Computed values

When Sc₂Cr₂O₇ (space group No. 12) is calculated with r²SCAN+U shifted to the HSE06 gap, the photon energy at which the direct absorption coefficient reaches 1 μm⁻¹ is 3.47 eV, the calculated absorption threshold measured from the band-gap energy is 0.03 eV, the photon energy at which the direct absorption coefficient reaches 10 μm⁻¹ is 3.56 eV, the linear absorption coefficient (direct transitions, 589 nm) is 0.00 per μm and the limiting efficiency of a 0.5-micrometre-thick solar cell based on the direct absorption spectrum is 1.4 %.

We ran r²SCAN shifted to the HSE06 gap on CaSbO₂Cl (space group No. 63) and found that its photon energy at which the direct absorption coefficient reaches 1 μm⁻¹ is 4.85 eV, its calculated absorption threshold measured from the band-gap energy is 0.47 eV, its photon energy at which the direct absorption coefficient reaches 10 μm⁻¹ is 5.23 eV, its linear absorption coefficient (direct transitions, 589 nm) is 0.00 per μm and its limiting efficiency of a 0.5-micrometre-thick solar cell based on the direct absorption spectrum is 0.0 %.

We ran r²SCAN+rVV10 shifted to the HSE06 gap on C16H17NO5 (space group P-1) and found that its photon energy at which the direct absorption coefficient reaches 1 μm⁻¹ is 4.25 eV, its calculated absorption threshold measured from the band-gap energy is 0.72 eV, its photon energy at which the direct absorption coefficient reaches 10 μm⁻¹ is 4.98 eV, its linear absorption coefficient (direct transitions, 589 nm) is 0.00 per μm and its limiting efficiency of a 0.5-micrometre-thick solar cell based on the direct absorption spectrum is 0.1 %.

We ran r²SCAN shifted to the HSE06 gap on aluminum tetraoxycarbide (space group No. 36) and found that its photon energy at which the direct absorption coefficient reaches 1 μm⁻¹ is 5.41 eV, its calculated absorption threshold measured from the band-gap energy is 0.23 eV, its photon energy at which the direct absorption coefficient reaches 10 μm⁻¹ is 6.10 eV, its linear absorption coefficient (direct transitions, 589 nm) is 0.00 per μm and its limiting efficiency of a 0.5-micrometre-thick solar cell based on the direct absorption spectrum is 0.0 %.

We ran r²SCAN+rVV10 shifted to the HSE06 gap on C₁₀H₁₆Ag₂Br₄N₄ (space group No. 14) and found that its photon energy at which the direct absorption coefficient reaches 1 μm⁻¹ is 4.16 eV, its calculated absorption threshold measured from the band-gap energy is 0.00 eV, its photon energy at which the direct absorption coefficient reaches 10 μm⁻¹ is 4.68 eV, its linear absorption coefficient (direct transitions, 589 nm) is 0.00 per μm and its limiting efficiency of a 0.5-micrometre-thick solar cell based on the direct absorption spectrum is 0.0 %.

When CsBe₂PH₂ (space group No. 63) is calculated with r²SCAN shifted to the HSE06 gap, the photon energy at which the direct absorption coefficient reaches 1 μm⁻¹ is 4.02 eV, the calculated absorption threshold measured from the band-gap energy is 0.77 eV, the photon energy at which the direct absorption coefficient reaches 10 μm⁻¹ is 4.33 eV, the linear absorption coefficient (direct transitions, 589 nm) is 0.00 per μm and the limiting efficiency of a 0.5-micrometre-thick solar cell based on the direct absorption spectrum is 0.2 %.

When C17H15N2O3P (space group P-1) is calculated with r²SCAN+rVV10 shifted to the HSE06 gap, the photon energy at which the direct absorption coefficient reaches 1 μm⁻¹ is 4.37 eV, the calculated absorption threshold measured from the band-gap energy is 0.03 eV, the photon energy at which the direct absorption coefficient reaches 10 μm⁻¹ is 4.59 eV, the linear absorption coefficient (direct transitions, 589 nm) is 0.00 per μm and the limiting efficiency of a 0.5-micrometre-thick solar cell based on the direct absorption spectrum is 0.0 %.

When Li₆MoN₄ (space group No. 137) is calculated with r²SCAN shifted to the HSE06 gap, the photon energy at which the direct absorption coefficient reaches 1 μm⁻¹ is 4.16 eV, the calculated absorption threshold measured from the band-gap energy is 0.31 eV, the photon energy at which the direct absorption coefficient reaches 10 μm⁻¹ is 4.28 eV, the linear absorption coefficient (direct transitions, 589 nm) is 0.00 per μm and the limiting efficiency of a 0.5-micrometre-thick solar cell based on the direct absorption spectrum is 0.0 %.

When CaMgAsBr (space group No. 166) is calculated with r²SCAN+rVV10 shifted to the HSE06 gap, the photon energy at which the direct absorption coefficient reaches 1 μm⁻¹ is 3.44 eV, the calculated absorption threshold measured from the band-gap energy is 0.84 eV, the photon energy at which the direct absorption coefficient reaches 10 μm⁻¹ is 3.86 eV, the linear absorption coefficient (direct transitions, 589 nm) is 0.00 per μm and the limiting efficiency of a 0.5-micrometre-thick solar cell based on the direct absorption spectrum is 1.1 %.

We ran r²SCAN shifted to the HSE06 gap on CsIrZnH₆ (space group No. 149) and found that its photon energy at which the direct absorption coefficient reaches 1 μm⁻¹ is 4.10 eV, its calculated absorption threshold measured from the band-gap energy is 0.31 eV, its photon energy at which the direct absorption coefficient reaches 10 μm⁻¹ is 4.32 eV, its linear absorption coefficient (direct transitions, 589 nm) is 0.00 per μm and its limiting efficiency of a 0.5-micrometre-thick solar cell based on the direct absorption spectrum is 0.0 %.

When CsBiBrF3 (space group C2/m) is calculated with r²SCAN shifted to the HSE06 gap + SOC, the photon energy at which the direct absorption coefficient reaches 1 μm⁻¹ is 4.39 eV, the calculated absorption threshold measured from the band-gap energy is 0.24 eV, the photon energy at which the direct absorption coefficient reaches 10 μm⁻¹ is 4.41 eV, the linear absorption coefficient (direct transitions, 589 nm) is 0.00 per μm and the limiting efficiency of a 0.5-micrometre-thick solar cell based on the direct absorption spectrum is 0.0 %.

We ran r²SCAN shifted to the HSE06 gap on La₃NpO₇ (space group No. 2) and found that its photon energy at which the direct absorption coefficient reaches 1 μm⁻¹ is 3.67 eV, its calculated absorption threshold measured from the band-gap energy is 0.48 eV, its photon energy at which the direct absorption coefficient reaches 10 μm⁻¹ is 5.64 eV, its linear absorption coefficient (direct transitions, 589 nm) is 0.00 per μm and its limiting efficiency of a 0.5-micrometre-thick solar cell based on the direct absorption spectrum is 1.0 %.

When TlCoCrCl₆ (space group No. 5) is calculated with r²SCAN+U+rVV10 shifted to the HSE06 gap, the photon energy at which the direct absorption coefficient reaches 1 μm⁻¹ is 3.48 eV, the calculated absorption threshold measured from the band-gap energy is 0.43 eV, the photon energy at which the direct absorption coefficient reaches 10 μm⁻¹ is 4.37 eV, the linear absorption coefficient (direct transitions, 589 nm) is 0.00 per μm and the limiting efficiency of a 0.5-micrometre-thick solar cell based on the direct absorption spectrum is 1.2 %.

We ran r²SCAN+U shifted to the HSE06 gap on CrHfF₆ (space group No. 139) and found that its photon energy at which the direct absorption coefficient reaches 1 μm⁻¹ is 4.09 eV, its calculated absorption threshold measured from the band-gap energy is 0.20 eV, its photon energy at which the direct absorption coefficient reaches 10 μm⁻¹ is 6.81 eV, its linear absorption coefficient (direct transitions, 589 nm) is 0.00 per μm and its limiting efficiency of a 0.5-micrometre-thick solar cell based on the direct absorption spectrum is 0.0 %.

When Pm(CN₂)Cl (space group No. 11) is calculated with r²SCAN shifted to the HSE06 gap (remark: 4f levels left out), the photon energy at which the direct absorption coefficient reaches 1 μm⁻¹ is 4.91 eV, the calculated absorption threshold measured from the band-gap energy is 0.37 eV, the photon energy at which the direct absorption coefficient reaches 10 μm⁻¹ is 4.98 eV, the linear absorption coefficient (direct transitions, 589 nm) is 0.00 per μm and the limiting efficiency of a 0.5-micrometre-thick solar cell based on the direct absorption spectrum is 0.0 %.

When FrF₃ (space group No. 19) is calculated with r²SCAN shifted to the HSE06 gap, the photon energy at which the direct absorption coefficient reaches 1 μm⁻¹ is 4.22 eV, the calculated absorption threshold measured from the band-gap energy is 0.03 eV, the photon energy at which the direct absorption coefficient reaches 10 μm⁻¹ is 4.30 eV, the linear absorption coefficient (direct transitions, 589 nm) is 0.00 per μm and the limiting efficiency of a 0.5-micrometre-thick solar cell based on the direct absorption spectrum is 0.0 %.

When double perovskite Sr₂NdTaO₆ is calculated with r²SCAN shifted to the HSE06 gap (remark: 4f levels left out), the photon energy at which the direct absorption coefficient reaches 1 μm⁻¹ is 5.59 eV, the calculated absorption threshold measured from the band-gap energy is 0.30 eV, the photon energy at which the direct absorption coefficient reaches 10 μm⁻¹ is 5.77 eV, the linear absorption coefficient (direct transitions, 589 nm) is 0.00 per μm and the limiting efficiency of a 0.5-micrometre-thick solar cell based on the direct absorption spectrum is 0.0 %.

We ran r²SCAN shifted to the HSE06 gap + SOC on Li₂PbCl₄ (space group No. 122) and found that its photon energy at which the direct absorption coefficient reaches 1 μm⁻¹ is 4.33 eV, its calculated absorption threshold measured from the band-gap energy is 0.48 eV, its photon energy at which the direct absorption coefficient reaches 10 μm⁻¹ is 4.42 eV, its linear absorption coefficient (direct transitions, 589 nm) is 0.00 per μm and its limiting efficiency of a 0.5-micrometre-thick solar cell based on the direct absorption spectrum is 0.0 %.

We ran r²SCAN shifted to the HSE06 gap on GaAlN₂ (space group No. 26) and found that its photon energy at which the direct absorption coefficient reaches 1 μm⁻¹ is 4.40 eV, its calculated absorption threshold measured from the band-gap energy is 0.02 eV, its photon energy at which the direct absorption coefficient reaches 10 μm⁻¹ is 5.25 eV, its linear absorption coefficient (direct transitions, 589 nm) is 0.00 per μm and its limiting efficiency of a 0.5-micrometre-thick solar cell based on the direct absorption spectrum is 0.0 %.

When FeHfF₆ (space group No. 71) is calculated with r²SCAN+U shifted to the HSE06 gap, the photon energy at which the direct absorption coefficient reaches 1 μm⁻¹ is 4.36 eV, the calculated absorption threshold measured from the band-gap energy is 0.29 eV, the photon energy at which the direct absorption coefficient reaches 10 μm⁻¹ is 5.32 eV, the linear absorption coefficient (direct transitions, 589 nm) is 0.00 per μm and the limiting efficiency of a 0.5-micrometre-thick solar cell based on the direct absorption spectrum is 0.0 %.

We ran r²SCAN+rVV10 shifted to the HSE06 gap on C8H10N16O5 (space group C2/c) and found that its photon energy at which the direct absorption coefficient reaches 1 μm⁻¹ is 3.11 eV, its calculated absorption threshold measured from the band-gap energy is 0.03 eV, its photon energy at which the direct absorption coefficient reaches 10 μm⁻¹ is 3.34 eV, its linear absorption coefficient (direct transitions, 589 nm) is 0.00 per μm and its limiting efficiency of a 0.5-micrometre-thick solar cell based on the direct absorption spectrum is 3.3 %.

We ran r²SCAN+rVV10 shifted to the HSE06 gap on CsCuMgS₂ (space group No. 67) and found that its photon energy at which the direct absorption coefficient reaches 1 μm⁻¹ is 3.56 eV, its calculated absorption threshold measured from the band-gap energy is 0.28 eV, its photon energy at which the direct absorption coefficient reaches 10 μm⁻¹ is 4.38 eV, its linear absorption coefficient (direct transitions, 589 nm) is 0.00 per μm and its limiting efficiency of a 0.5-micrometre-thick solar cell based on the direct absorption spectrum is 1.3 %.

We ran r²SCAN+U shifted to the HSE06 gap on Ce2I3Cl3 (space group P-6) and found that its photon energy at which the direct absorption coefficient reaches 1 μm⁻¹ is 3.74 eV, its calculated absorption threshold measured from the band-gap energy is 0.07 eV, its photon energy at which the direct absorption coefficient reaches 10 μm⁻¹ is 4.94 eV, its linear absorption coefficient (direct transitions, 589 nm) is 0.00 per μm and its limiting efficiency of a 0.5-micrometre-thick solar cell based on the direct absorption spectrum is 0.3 %.

We ran r²SCAN shifted to the HSE06 gap on Ba₃Rh(BO₃)₃ (space group No. 148) and found that its photon energy at which the direct absorption coefficient reaches 1 μm⁻¹ is 4.02 eV, its calculated absorption threshold measured from the band-gap energy is 0.21 eV, its photon energy at which the direct absorption coefficient reaches 10 μm⁻¹ is 4.17 eV, its linear absorption coefficient (direct transitions, 589 nm) is 0.00 per μm and its limiting efficiency of a 0.5-micrometre-thick solar cell based on the direct absorption spectrum is 0.1 %.